Relaxed structures from a DFT study of a proton bound to N at the 180° domain wall on (21-30) in wurtzite AlN

They can include metastable forms and reference structures, such as a clean host or a free molecule. Learned potentials proposed many of the starting structures, and made any amorphous part.

The defect with the wall at one place (Al162HN162, charge +1), relaxed in r2SCAN+rVV10:
325
Lattice="14.9181 0 0 0 8.2116 0 -0.0002 2.931 27.5021" pbc="T T T"
N 2.632 0.236 0.371
Al 4.548 0.249 0.382
N 7.605 0.238 0.375
Al 9.52 0.25 0.387
N 12.58 0.237 0.375
Al 14.494 0.248 0.384
N 0.146 1.981 0.711
Al 2.062 1.968 0.718
N 5.117 1.981 0.712
Al 7.033 1.969 0.721
N 10.093 1.981 0.717
Al 12.007 1.967 0.724
N 2.629 5.524 1.393
Al 4.55 5.527 1.406
N 7.602 5.525 1.397
Al 9.522 5.527 1.41
N 12.577 5.524 1.397
Al 14.497 5.526 1.407
N 0.161 7.276 1.71
Al 2.048 7.27 1.704
N 5.133 7.276 1.709
Al 7.019 7.271 1.706
N 10.107 7.276 1.712
Al 11.993 7.27 1.707
N 2.644 2.587 2.386
Al 4.535 2.586 2.386
N 7.617 2.588 2.389
Al 9.508 2.586 2.389
N 12.591 2.587 2.39
Al 14.482 2.585 2.386
N 0.16 4.339 2.727
Al 2.051 4.344 2.723
N 5.131 4.339 2.727
Al 7.023 4.344 2.724
N 10.105 4.339 2.729
Al 11.996 4.344 2.725
N 2.641 7.864 3.4
Al 4.538 7.867 3.407
N 7.614 7.865 3.401
Al 9.511 7.867 3.409
N 12.587 7.864 3.402
Al 14.484 7.866 3.408
N 0.156 1.413 3.742
Al 2.054 1.411 3.744
N 5.128 1.413 3.742
Al 7.026 1.411 3.745
N 10.101 1.413 3.744
Al 11.999 1.411 3.746
N 2.643 4.929 4.418
Al 4.539 4.929 4.423
N 7.615 4.929 4.419
Al 9.512 4.929 4.424
N 12.589 4.929 4.419
Al 14.485 4.928 4.423
N 0.157 6.689 4.756
Al 2.056 6.689 4.755
N 5.129 6.689 4.755
Al 7.028 6.689 4.755
N 10.102 6.689 4.756
Al 12.001 6.689 4.756
N 2.643 1.998 5.437
Al 4.542 1.998 5.438
N 7.616 1.999 5.438
Al 9.515 1.998 5.439
N 12.589 1.998 5.438
Al 14.488 1.998 5.438
N 0.158 3.758 5.775
Al 2.054 3.759 5.77
N 5.13 3.758 5.775
Al 7.026 3.759 5.77
N 10.103 3.758 5.775
Al 11.999 3.759 5.771
Al 4.541 7.277 6.448
Al 9.514 7.277 6.449
Al 14.487 7.277 6.449
N 2.643 7.274 6.45
N 7.616 7.274 6.45
N 12.589 7.274 6.451
N 0.157 0.823 6.793
Al 2.054 0.821 6.785
N 5.129 0.823 6.793
Al 7.026 0.821 6.785
N 10.102 0.823 6.793
Al 11.999 0.821 6.785
N 2.648 4.348 7.465
Al 4.54 4.343 7.47
N 7.621 4.348 7.465
Al 9.512 4.343 7.47
N 12.594 4.348 7.465
Al 14.485 4.343 7.47
N 0.162 6.1 7.805
Al 2.052 6.102 7.806
N 5.134 6.1 7.805
Al 7.024 6.101 7.806
N 10.107 6.1 7.804
Al 11.997 6.101 7.806
N 2.65 1.411 8.483
Al 4.537 1.417 8.488
N 7.623 1.411 8.482
Al 9.51 1.417 8.488
N 12.597 1.411 8.483
Al 14.483 1.417 8.488
N 0.147 3.163 8.799
Al 2.068 3.161 8.786
N 5.12 3.163 8.798
Al 7.04 3.16 8.786
N 10.093 3.163 8.797
Al 12.013 3.16 8.785
N 2.637 6.706 9.48
Al 4.553 6.72 9.473
N 7.61 6.706 9.479
Al 9.525 6.72 9.472
N 12.583 6.706 9.48
Al 14.498 6.72 9.473
Al 2.067 8.438 9.81
Al 7.039 8.438 9.809
Al 12.012 8.438 9.809
N 0.151 8.45 9.822
N 5.124 8.45 9.821
N 10.098 8.45 9.819
Al 0.252 3.773 10.57
N 2.165 3.761 10.572
Al 5.225 3.773 10.571
N 7.139 3.761 10.57
Al 10.197 3.773 10.569
N 12.112 3.761 10.57
Al 2.739 5.491 10.908
N 4.654 5.505 10.911
Al 7.712 5.491 10.906
N 9.628 5.505 10.909
Al 12.683 5.492 10.907
N 14.599 5.505 10.913
N 2.169 9.048 11.595
N 7.145 9.047 11.591
N 12.117 9.048 11.592
Al 0.25 9.052 11.594
Al 5.225 9.05 11.595
Al 10.196 9.051 11.593
Al 2.756 2.582 11.892
N 4.642 2.588 11.908
Al 7.729 2.581 11.891
N 9.616 2.589 11.907
Al 12.699 2.583 11.891
N 14.587 2.59 11.91
Al 0.269 6.11 12.573
N 2.159 6.111 12.587
Al 5.244 6.109 12.573
N 7.134 6.111 12.584
Al 10.214 6.109 12.572
N 12.106 6.111 12.587
Al 2.755 7.868 12.911
N 4.646 7.863 12.927
Al 7.728 7.867 12.91
N 9.62 7.863 12.923
Al 12.696 7.868 12.909
N 14.589 7.863 12.929
Al 0.269 3.181 13.592
N 2.164 3.177 13.6
Al 5.244 3.178 13.595
N 7.14 3.175 13.597
Al 10.214 3.179 13.594
N 12.112 3.179 13.598
Al 2.759 4.934 13.93
N 4.654 4.936 13.939
Al 7.729 4.933 13.931
N 9.628 4.937 13.938
Al 12.697 4.936 13.933
N 14.598 4.941 13.946
Al 0.268 8.458 14.604
N 2.163 8.452 14.62
Al 5.249 8.454 14.61
N 7.143 8.452 14.614
Al 10.211 8.454 14.608
N 12.112 8.455 14.616
Al 2.758 2.002 14.943
Al 7.73 2.001 14.943
Al 12.694 2.005 14.943
N 4.654 2 14.953
N 9.629 2.001 14.951
N 14.597 2.006 14.956
Al 0.282 5.526 15.619
N 2.173 5.523 15.636
Al 5.253 5.519 15.623
N 7.146 5.52 15.63
Al 10.211 5.521 15.624
N 12.116 5.524 15.637
Al 2.777 7.28 15.954
N 4.664 7.279 15.971
Al 7.73 7.28 15.962
N 9.629 7.281 15.968
Al 12.684 7.288 15.961
N 14.598 7.288 15.995
Al 0.271 2.608 16.629
N 2.166 2.592 16.648
Al 5.256 2.586 16.639
N 7.148 2.586 16.644
Al 10.21 2.586 16.64
N 12.114 2.587 16.648
Al 2.78 4.345 16.972
N 4.666 4.346 16.985
Al 7.731 4.346 16.979
N 9.63 4.346 16.983
Al 12.682 4.343 16.983
N 14.598 4.371 17.006
Al 0.343 7.984 17.599
N 2.192 7.875 17.662
Al 5.258 7.865 17.659
N 7.153 7.863 17.664
Al 10.194 7.874 17.654
N 12.103 7.869 17.669
H 14.243 6.338 17.987
Al 2.785 9.642 18
N 4.669 9.626 18
Al 7.729 9.627 18
N 9.627 9.63 18.003
Al 12.689 9.632 18.003
N 14.597 9.657 18.003
Al 0.342 4.806 18.705
N 2.192 4.922 18.683
Al 5.258 4.928 18.678
N 7.153 4.931 18.679
Al 10.193 4.919 18.68
N 12.102 4.929 18.686
N 14.552 6.66 18.922
Al 2.782 6.688 19.009
N 4.664 6.689 19.015
Al 7.735 6.691 19.019
N 9.644 6.693 19.023
Al 12.53 6.703 19.055
Al 0.274 10.199 19.707
N 2.168 10.207 19.692
Al 5.253 10.204 19.698
N 7.144 10.207 19.697
Al 10.205 10.209 19.7
N 12.109 10.208 19.697
Al 2.783 3.746 20.047
N 4.666 3.754 20.032
Al 7.726 3.755 20.04
N 9.623 3.755 20.039
Al 12.686 3.753 20.044
N 14.593 3.738 20.051
Al 0.264 7.275 20.737
N 2.137 7.263 20.683
Al 5.253 7.273 20.713
N 7.148 7.274 20.712
Al 10.182 7.281 20.737
N 12.09 7.283 20.741
Al 2.756 9.029 21.047
N 4.648 9.028 21.045
N 14.584 9.012 21.031
Al 7.724 9.038 21.058
N 9.621 9.041 21.057
Al 12.68 9.043 21.063
Al 0.269 4.328 21.744
N 2.162 4.336 21.721
Al 5.243 4.34 21.733
N 7.137 4.341 21.729
Al 10.202 4.339 21.738
N 12.104 4.339 21.729
N 14.583 6.093 22.038
Al 2.752 6.094 22.063
N 4.645 6.102 22.057
Al 7.721 6.099 22.076
N 9.618 6.098 22.075
Al 12.68 6.093 22.084
N 2.155 9.612 22.732
Al 5.235 9.617 22.75
N 7.132 9.619 22.745
N 12.105 9.621 22.749
Al 0.259 9.611 22.75
Al 10.203 9.622 22.759
Al 2.752 3.162 23.083
N 4.645 3.167 23.077
Al 7.721 3.168 23.087
N 9.618 3.169 23.086
Al 12.689 3.168 23.091
N 14.589 3.159 23.078
N 2.154 6.68 23.744
Al 0.258 6.683 23.759
Al 5.233 6.686 23.761
N 7.129 6.684 23.76
Al 10.203 6.686 23.773
N 12.104 6.682 23.764
Al 2.748 8.439 24.096
N 4.642 8.443 24.095
Al 7.72 8.442 24.102
N 9.618 8.444 24.102
Al 12.69 8.441 24.105
N 14.588 8.438 24.091
Al 0.261 3.746 24.785
N 2.151 3.753 24.765
Al 5.234 3.751 24.783
N 7.124 3.757 24.773
Al 10.204 3.753 24.79
N 12.097 3.756 24.774
Al 2.747 5.508 25.116
N 4.637 5.508 25.106
Al 7.72 5.51 25.124
N 9.611 5.509 25.116
Al 12.692 5.508 25.128
N 14.584 5.505 25.101
Al 0.262 9.035 25.802
N 2.147 9.028 25.782
Al 5.235 9.037 25.802
N 7.121 9.031 25.79
Al 10.207 9.038 25.808
N 12.094 9.03 25.791
Al 2.732 10.778 26.099
N 4.65 10.783 26.101
Al 7.704 10.781 26.103
N 9.624 10.783 26.107
Al 12.675 10.779 26.104
N 14.596 10.78 26.102
Al 0.246 6.126 26.785
N 2.16 6.113 26.779
Al 5.218 6.127 26.786
N 7.133 6.115 26.787
Al 10.192 6.127 26.793
N 12.108 6.113 26.789
Al 2.732 7.845 27.122
Al 7.705 7.846 27.126
Al 12.678 7.845 27.127
N 4.646 7.857 27.123
N 9.62 7.858 27.128
N 14.592 7.856 27.122

The defect with the wall at one place (Al162HN162, charge +1), relaxed in r2SCAN+rVV10:
325
Lattice="14.9181 0 0 0 8.2116 0 -0.0002 2.931 27.5021" pbc="T T T"
N 2.647 0.239 0.375
N 7.621 0.241 0.372
N 12.594 0.24 0.376
Al 4.561 0.252 0.371
Al 9.536 0.252 0.374
Al 14.507 0.252 0.377
N 0.16 1.984 0.718
Al 2.074 1.97 0.712
N 5.132 1.983 0.709
Al 7.048 1.971 0.706
N 10.107 1.983 0.713
Al 12.021 1.97 0.712
N 2.642 5.526 1.397
Al 4.562 5.53 1.39
N 7.617 5.528 1.391
Al 9.537 5.529 1.396
N 12.589 5.527 1.399
Al 14.508 5.53 1.401
N 0.172 7.28 1.715
Al 2.058 7.272 1.696
N 5.145 7.278 1.706
Al 7.032 7.272 1.69
N 10.119 7.279 1.71
Al 12.005 7.272 1.697
N 2.654 2.589 2.391
Al 4.544 2.587 2.369
N 7.629 2.59 2.383
Al 9.52 2.588 2.374
N 12.601 2.589 2.391
Al 14.491 2.587 2.381
N 0.168 4.341 2.733
Al 2.059 4.345 2.715
N 5.143 4.34 2.714
Al 7.035 4.346 2.705
N 10.116 4.341 2.726
Al 12.007 4.345 2.715
N 2.648 7.866 3.404
Al 4.545 7.868 3.39
N 7.623 7.866 3.396
Al 9.52 7.868 3.395
N 12.596 7.866 3.404
Al 14.491 7.869 3.402
Al 2.06 1.413 3.739
N 5.136 1.413 3.733
Al 7.035 1.411 3.724
N 10.11 1.414 3.739
Al 12.006 1.411 3.736
N 0.162 1.417 3.752
N 2.649 4.928 4.422
Al 4.545 4.932 4.388
N 7.626 4.934 4.408
Al 9.519 4.934 4.408
N 12.592 4.927 4.424
Al 14.489 4.93 4.415
Al 2.059 6.691 4.749
N 5.135 6.686 4.746
Al 7.036 6.69 4.738
Al 12.007 6.691 4.749
N 0.16 6.69 4.761
N 10.109 6.692 4.753
N 2.653 2.001 5.442
Al 4.551 1.999 5.413
N 7.623 1.997 5.423
Al 9.515 1.997 5.421
N 12.583 2 5.442
Al 14.482 2 5.436
N 5.158 3.757 5.737
Al 7.051 3.756 5.743
N 0.162 3.761 5.787
Al 2.06 3.757 5.771
N 10.083 3.76 5.776
Al 11.979 3.758 5.765
Al 4.545 7.281 6.423
N 7.625 7.274 6.44
Al 9.516 7.274 6.438
Al 14.486 7.278 6.445
N 2.647 7.278 6.454
N 12.585 7.278 6.455
N 0.16 0.828 6.802
Al 2.058 0.829 6.787
N 5.158 0.817 6.758
Al 7.051 0.82 6.763
N 10.081 0.826 6.791
Al 11.977 0.823 6.782
N 2.714 4.367 7.444
Al 4.627 4.423 7.372
Al 14.424 4.378 7.427
N 7.574 4.338 7.471
Al 9.494 4.342 7.466
N 12.548 4.349 7.465
N 0.158 6.097 7.807
Al 2.058 6.104 7.808
N 5.155 6.141 7.806
Al 7.05 6.124 7.804
N 10.081 6.103 7.806
Al 11.977 6.11 7.805
Al 4.628 1.295 8.46
N 2.713 1.379 8.479
N 7.574 1.417 8.484
Al 9.494 1.412 8.483
N 12.545 1.403 8.483
Al 14.421 1.355 8.475
H 0.933 3.161 8.841
Al 2.888 3.172 8.823
N 4.981 3.173 8.825
Al 6.998 3.172 8.825
N 10.07 3.172 8.825
Al 11.967 3.172 8.825
N 14.841 3.169 8.827
N 2.651 6.686 9.501
Al 4.55 6.682 9.513
N 7.622 6.689 9.502
Al 9.512 6.689 9.504
N 12.576 6.688 9.502
Al 14.478 6.682 9.504
N 0.159 8.449 9.831
Al 11.975 8.446 9.846
Al 2.058 8.451 9.842
N 10.08 8.452 9.84
N 5.156 8.429 9.863
Al 7.049 8.44 9.859
N 2.712 3.768 10.548
N 7.575 3.752 10.514
Al 9.495 3.755 10.522
N 12.545 3.76 10.525
Al 4.625 3.793 10.64
Al 14.42 3.775 10.575
N 0.159 5.509 10.855
Al 2.057 5.517 10.859
N 5.157 5.543 10.879
Al 7.051 5.533 10.873
N 10.081 5.516 10.86
Al 11.976 5.523 10.865
N 2.652 9.038 11.526
N 7.621 9.029 11.544
Al 9.514 9.031 11.547
N 12.582 9.039 11.528
Al 14.481 9.038 11.533
Al 4.55 9.029 11.553
N 0.161 2.588 11.864
Al 2.059 2.581 11.876
N 5.157 2.566 11.909
Al 7.05 2.571 11.902
N 10.082 2.584 11.875
Al 11.977 2.581 11.884
N 2.647 6.104 12.548
N 12.59 6.103 12.548
Al 4.546 6.115 12.58
N 7.623 6.104 12.564
Al 9.519 6.104 12.569
Al 14.489 6.107 12.56
N 0.16 7.869 12.88
Al 2.057 7.865 12.89
N 5.136 7.867 12.902
Al 7.033 7.862 12.906
N 10.108 7.864 12.892
Al 12.003 7.864 12.893
N 2.648 3.166 13.563
Al 4.546 3.166 13.598
N 7.624 3.17 13.579
Al 9.519 3.172 13.582
N 12.591 3.166 13.562
Al 14.49 3.17 13.574
N 0.161 4.929 13.903
Al 2.058 4.926 13.908
N 5.134 4.927 13.912
Al 7.032 4.926 13.918
N 10.109 4.928 13.911
Al 12.005 4.926 13.909
Al 4.544 8.45 14.605
Al 9.521 8.448 14.598
Al 14.491 8.449 14.591
N 2.653 8.453 14.577
N 7.629 8.454 14.587
N 12.601 8.452 14.578
N 0.167 1.994 14.917
Al 2.057 1.994 14.932
N 5.142 1.991 14.934
Al 7.033 1.994 14.942
N 10.115 1.993 14.923
Al 12.005 1.994 14.932
N 2.657 5.514 15.595
Al 4.543 5.522 15.62
N 7.631 5.516 15.603
Al 9.518 5.522 15.617
N 12.604 5.515 15.596
Al 14.49 5.522 15.612
N 0.155 7.268 15.908
Al 2.074 7.264 15.908
N 5.128 7.267 15.917
Al 7.049 7.265 15.916
N 10.103 7.267 15.914
Al 12.022 7.264 15.909
N 2.644 2.598 16.594
Al 4.559 2.612 16.608
N 7.62 2.6 16.601
Al 9.535 2.612 16.601
N 12.592 2.599 16.594
Al 14.506 2.612 16.597
N 0.16 4.343 16.932
Al 2.074 4.33 16.933
N 5.133 4.342 16.938
Al 7.048 4.331 16.939
N 10.107 4.342 16.935
Al 12.021 4.331 16.933
Al 0.259 7.876 17.693
N 2.174 7.863 17.683
Al 5.232 7.877 17.7
N 7.146 7.865 17.688
Al 10.207 7.876 17.696
N 12.122 7.864 17.684
Al 2.744 9.593 18.032
N 4.659 9.607 18.029
Al 7.721 9.594 18.036
N 9.636 9.607 18.026
Al 12.692 9.595 18.031
N 14.608 9.608 18.023
Al 0.258 4.942 18.718
N 2.178 4.938 18.705
Al 5.231 4.943 18.722
N 7.151 4.94 18.71
Al 10.205 4.942 18.719
N 12.125 4.939 18.706
Al 2.76 6.684 19.015
N 4.646 6.691 19.023
Al 7.735 6.685 19.018
N 9.621 6.691 19.021
Al 12.707 6.685 19.016
N 14.593 6.691 19.02
Al 0.273 10.211 19.698
N 2.163 10.213 19.7
Al 5.246 10.212 19.701
N 7.136 10.214 19.701
Al 10.22 10.212 19.699
N 12.11 10.213 19.699
Al 2.758 3.758 20.034
N 4.649 3.753 20.039
Al 7.732 3.758 20.035
N 9.623 3.753 20.038
Al 12.704 3.758 20.034
N 14.595 3.753 20.037
Al 0.271 7.28 20.718
N 2.167 7.278 20.71
Al 5.244 7.281 20.719
N 7.141 7.279 20.712
Al 10.217 7.28 20.718
N 12.114 7.278 20.711
Al 2.756 9.036 21.055
N 4.653 9.038 21.053
Al 7.729 9.036 21.056
N 9.627 9.038 21.053
Al 12.702 9.036 21.055
N 14.599 9.038 21.052
Al 0.27 4.342 21.732
N 2.167 4.342 21.728
Al 5.243 4.342 21.733
N 7.14 4.343 21.729
Al 10.216 4.342 21.733
N 12.113 4.342 21.728
Al 2.754 6.102 22.064
N 4.653 6.102 22.064
Al 7.728 6.103 22.064
N 9.627 6.102 22.064
Al 12.7 6.103 22.064
N 14.599 6.102 22.064
Al 0.268 9.622 22.747
N 2.167 9.623 22.747
Al 5.241 9.623 22.747
N 7.14 9.623 22.747
Al 10.214 9.622 22.747
N 12.113 9.623 22.747
Al 2.757 3.171 23.079
N 4.653 3.171 23.083
Al 7.73 3.171 23.079
N 9.626 3.171 23.083
Al 12.703 3.171 23.079
N 14.599 3.171 23.083
Al 0.27 6.689 23.757
N 2.167 6.686 23.759
Al 5.242 6.689 23.756
N 7.14 6.687 23.758
Al 10.216 6.689 23.757
N 12.113 6.686 23.759
Al 2.757 8.444 24.093
N 4.654 8.446 24.099
Al 7.731 8.444 24.093
N 9.628 8.446 24.1
Al 12.704 8.444 24.094
N 14.6 8.446 24.101
Al 0.272 3.755 24.778
N 2.163 3.76 24.773
Al 5.244 3.755 24.777
N 7.136 3.76 24.773
Al 10.218 3.755 24.777
N 12.109 3.76 24.774
Al 2.759 5.513 25.113
N 4.649 5.511 25.11
Al 7.733 5.513 25.112
N 9.624 5.511 25.111
Al 12.706 5.513 25.114
N 14.596 5.512 25.113
Al 0.274 9.04 25.796
N 2.16 9.034 25.79
Al 5.247 9.04 25.793
N 7.134 9.034 25.789
Al 10.222 9.04 25.795
N 12.108 9.034 25.791
Al 2.743 10.783 26.092
N 4.663 10.785 26.102
Al 7.718 10.783 26.091
N 9.638 10.785 26.103
Al 12.691 10.783 26.094
N 14.611 10.786 26.106
Al 0.259 6.13 26.781
N 2.174 6.116 26.787
Al 5.233 6.131 26.776
N 7.148 6.119 26.784
Al 10.208 6.13 26.779
N 12.123 6.117 26.787
Al 2.744 7.848 27.115
Al 7.721 7.849 27.113
Al 12.693 7.849 27.117
N 4.658 7.861 27.122
N 9.636 7.86 27.124
N 14.608 7.861 27.129

The defect with the wall at one place (Al162HN162, charge +1), relaxed in r2SCAN+rVV10:
325
Lattice="14.9181 0 0 0 8.2116 0 -0.0002 2.931 27.5021" pbc="T T T"
N 2.639 0.24 0.373
N 7.612 0.24 0.375
N 12.586 0.24 0.376
Al 4.553 0.251 0.378
Al 9.526 0.251 0.381
Al 14.5 0.251 0.38
N 0.152 1.983 0.715
Al 2.068 1.97 0.716
N 5.124 1.983 0.714
Al 7.039 1.971 0.716
N 10.098 1.983 0.716
Al 12.013 1.97 0.718
N 2.636 5.527 1.396
Al 4.556 5.529 1.402
N 7.609 5.527 1.397
Al 9.529 5.529 1.404
N 12.582 5.527 1.398
Al 14.502 5.529 1.404
N 0.167 7.279 1.712
Al 2.053 7.272 1.701
N 5.139 7.279 1.71
Al 7.025 7.273 1.701
N 10.113 7.279 1.712
Al 11.999 7.272 1.702
N 2.65 2.59 2.389
Al 4.541 2.588 2.382
N 7.623 2.59 2.389
Al 9.514 2.588 2.383
N 12.597 2.59 2.391
Al 14.487 2.588 2.384
N 0.165 4.341 2.73
Al 2.057 4.346 2.719
N 5.137 4.341 2.728
Al 7.029 4.346 2.719
N 10.111 4.341 2.729
Al 12.002 4.346 2.72
N 2.647 7.867 3.402
Al 4.543 7.869 3.403
N 7.62 7.867 3.401
Al 9.516 7.869 3.403
N 12.593 7.867 3.403
Al 14.489 7.869 3.404
N 0.162 1.415 3.745
Al 2.059 1.413 3.741
N 5.133 1.415 3.743
Al 7.031 1.413 3.74
N 10.107 1.415 3.744
Al 12.005 1.413 3.741
N 2.648 4.931 4.42
Al 4.545 4.931 4.418
N 7.621 4.931 4.419
Al 9.517 4.931 4.419
N 12.595 4.931 4.421
Al 14.491 4.931 4.42
Al 7.033 6.691 4.75
N 0.162 6.691 4.759
Al 2.061 6.692 4.751
N 5.134 6.691 4.756
N 10.108 6.691 4.756
Al 12.006 6.692 4.751
N 2.648 2.001 5.439
Al 4.548 2 5.434
N 7.621 2 5.437
Al 9.519 2 5.434
N 12.595 2.001 5.439
Al 14.493 2 5.435
N 0.163 3.761 5.779
Al 2.06 3.761 5.767
N 5.135 3.76 5.775
Al 7.031 3.76 5.765
N 10.108 3.76 5.776
Al 12.004 3.76 5.766
Al 4.546 7.279 6.443
N 7.62 7.276 6.449
Al 9.518 7.279 6.443
Al 14.492 7.279 6.446
N 2.647 7.276 6.453
N 12.595 7.276 6.453
N 0.163 0.826 6.796
Al 2.06 0.823 6.782
N 5.133 0.825 6.793
Al 7.03 0.822 6.78
N 10.107 0.825 6.793
Al 12.003 0.823 6.781
Al 4.546 4.345 7.466
N 7.626 4.349 7.464
Al 9.516 4.345 7.465
Al 14.489 4.346 7.467
N 2.653 4.351 7.468
N 12.599 4.35 7.468
N 0.166 6.102 7.813
Al 2.059 6.104 7.805
N 5.139 6.102 7.803
Al 7.029 6.103 7.8
N 10.111 6.102 7.804
Al 11.999 6.103 7.8
N 2.655 1.413 8.486
Al 4.545 1.42 8.485
N 7.628 1.412 8.48
Al 9.513 1.419 8.483
N 12.601 1.413 8.484
Al 14.486 1.421 8.484
N 0.152 3.167 8.806
Al 2.077 3.162 8.783
N 5.125 3.166 8.799
Al 7.047 3.161 8.78
N 10.097 3.165 8.798
Al 12.015 3.162 8.782
N 2.644 6.707 9.484
Al 4.566 6.724 9.469
N 7.612 6.706 9.477
Al 9.525 6.722 9.466
N 12.585 6.709 9.48
Al 14.493 6.725 9.468
Al 2.076 8.44 9.808
Al 7.047 8.44 9.806
Al 12.009 8.443 9.805
N 0.155 8.453 9.825
N 5.13 8.454 9.821
N 10.1 8.451 9.819
Al 0.265 3.78 10.566
N 2.171 3.765 10.576
Al 5.242 3.773 10.569
N 7.151 3.76 10.567
Al 10.195 3.772 10.568
N 12.117 3.763 10.573
Al 2.769 5.489 10.899
N 4.671 5.506 10.909
Al 7.716 5.492 10.904
N 9.634 5.507 10.906
Al 12.66 5.501 10.903
N 14.593 5.511 10.937
N 7.156 9.046 11.589
Al 10.192 9.049 11.593
N 12.12 9.046 11.592
Al 0.252 9.074 11.584
N 2.169 9.053 11.596
Al 5.242 9.051 11.595
Al 2.779 2.581 11.885
N 4.655 2.589 11.907
Al 7.733 2.581 11.892
N 9.62 2.588 11.905
Al 12.683 2.579 11.896
N 14.586 2.613 11.928
Al 0.345 6.232 12.507
N 2.187 6.12 12.581
Al 5.258 6.109 12.576
N 7.146 6.108 12.585
Al 10.193 6.117 12.572
N 12.095 6.114 12.591
H 14.237 4.607 12.903
Al 2.783 7.885 12.917
N 4.661 7.865 12.923
Al 7.728 7.869 12.918
N 9.619 7.867 12.927
Al 12.687 7.873 12.921
N 14.589 7.894 12.926
Al 0.337 3.056 13.627
N 2.188 3.166 13.602
Al 5.256 3.173 13.601
N 7.15 3.173 13.597
Al 10.191 3.163 13.604
N 12.099 3.171 13.605
N 14.549 4.903 13.845
Al 2.778 4.929 13.931
N 4.661 4.934 13.935
Al 7.732 4.932 13.941
N 9.641 4.936 13.944
Al 12.527 4.943 13.978
Al 0.273 8.44 14.63
N 2.165 8.448 14.613
Al 5.251 8.445 14.622
N 7.141 8.447 14.618
Al 10.203 8.449 14.624
N 12.106 8.448 14.618
Al 2.778 1.988 14.966
N 4.663 1.995 14.952
Al 7.722 1.997 14.958
N 9.62 1.996 14.959
Al 12.682 1.995 14.963
N 14.59 1.98 14.97
N 2.135 5.506 15.603
Al 5.25 5.514 15.633
N 7.145 5.516 15.632
Al 0.261 5.519 15.655
Al 10.179 5.522 15.658
N 12.088 5.525 15.662
Al 2.753 7.271 15.968
N 4.646 7.269 15.966
Al 7.722 7.279 15.978
N 9.619 7.282 15.978
Al 12.678 7.285 15.983
N 14.582 7.255 15.952
N 2.161 2.578 16.642
N 7.135 2.582 16.649
N 12.103 2.58 16.65
Al 0.267 2.571 16.664
Al 5.241 2.582 16.654
Al 10.201 2.58 16.658
Al 2.75 4.336 16.983
N 4.644 4.344 16.977
Al 7.72 4.34 16.997
N 9.617 4.339 16.996
Al 12.679 4.335 17.005
N 14.582 4.336 16.958
Al 0.259 7.854 17.669
N 2.154 7.853 17.652
Al 5.235 7.859 17.669
N 7.131 7.861 17.665
Al 10.203 7.864 17.678
N 12.104 7.862 17.669
Al 2.75 9.614 18.006
N 4.644 9.618 17.998
Al 7.719 9.62 18.011
N 9.618 9.621 18.007
Al 12.688 9.62 18.014
N 14.588 9.612 17.999
Al 0.258 4.925 18.68
N 2.153 4.925 18.664
Al 5.232 4.928 18.683
N 7.129 4.928 18.68
Al 10.203 4.927 18.694
N 12.104 4.926 18.684
Al 2.746 6.684 19.02
N 4.641 6.686 19.014
Al 7.718 6.687 19.026
N 9.617 6.687 19.021
Al 12.688 6.686 19.029
N 14.587 6.682 19.01
Al 0.26 10.2 19.702
N 2.156 10.202 19.689
Al 5.232 10.205 19.7
N 7.129 10.206 19.696
Al 10.203 10.207 19.707
N 12.102 10.206 19.698
Al 2.745 3.752 20.032
N 4.641 3.754 20.028
Al 7.717 3.754 20.041
N 9.615 3.754 20.037
Al 12.69 3.752 20.044
N 14.588 3.751 20.022
Al 0.258 7.271 20.715
N 2.155 7.271 20.704
Al 5.232 7.273 20.715
N 7.129 7.274 20.711
Al 10.203 7.274 20.721
N 12.102 7.273 20.713
N 4.643 9.032 21.048
N 14.588 9.03 21.048
Al 2.746 9.031 21.053
Al 7.718 9.033 21.057
N 9.616 9.033 21.053
Al 12.69 9.032 21.058
Al 0.259 4.339 21.727
N 2.156 4.339 21.718
Al 5.231 4.34 21.729
N 7.128 4.341 21.726
Al 10.204 4.34 21.735
N 12.102 4.34 21.728
Al 2.745 6.098 22.066
N 4.642 6.099 22.062
Al 7.717 6.1 22.071
N 9.616 6.099 22.067
Al 12.69 6.099 22.072
N 14.588 6.097 22.061
Al 0.258 9.618 22.749
N 2.157 9.619 22.741
Al 5.23 9.619 22.748
N 7.129 9.62 22.745
N 12.102 9.62 22.746
Al 10.203 9.62 22.753
Al 2.746 3.168 23.078
N 4.642 3.169 23.078
Al 7.719 3.169 23.082
N 9.616 3.169 23.083
Al 12.692 3.168 23.084
N 14.589 3.168 23.077
Al 0.259 6.686 23.759
N 2.157 6.684 23.755
Al 5.232 6.687 23.759
N 7.13 6.685 23.759
Al 10.205 6.687 23.763
N 12.103 6.684 23.76
Al 2.748 8.442 24.096
N 4.644 8.444 24.098
Al 7.72 8.443 24.098
N 9.617 8.445 24.101
Al 12.693 8.442 24.099
N 14.59 8.444 24.098
Al 0.262 3.753 24.779
N 2.153 3.758 24.768
Al 5.234 3.753 24.779
N 7.126 3.758 24.772
Al 10.207 3.754 24.782
N 12.099 3.758 24.773
Al 2.75 5.511 25.116
N 4.64 5.51 25.11
Al 7.722 5.511 25.119
N 9.613 5.51 25.113
Al 12.696 5.511 25.12
N 14.586 5.509 25.11
Al 0.265 9.038 25.799
N 2.152 9.032 25.788
Al 5.238 9.039 25.799
N 7.124 9.033 25.79
Al 10.211 9.039 25.801
N 12.098 9.033 25.791
Al 2.735 10.782 26.096
N 4.654 10.785 26.102
Al 7.707 10.782 26.098
N 9.628 10.784 26.105
Al 12.681 10.782 26.099
N 14.601 10.785 26.103
Al 0.251 6.129 26.784
N 2.166 6.116 26.785
Al 5.223 6.129 26.783
N 7.138 6.117 26.786
Al 10.197 6.129 26.786
N 12.112 6.116 26.787
Al 2.737 7.848 27.12
Al 7.71 7.848 27.121
Al 12.683 7.848 27.122
N 4.652 7.86 27.125
N 9.625 7.859 27.127
N 14.598 7.859 27.126
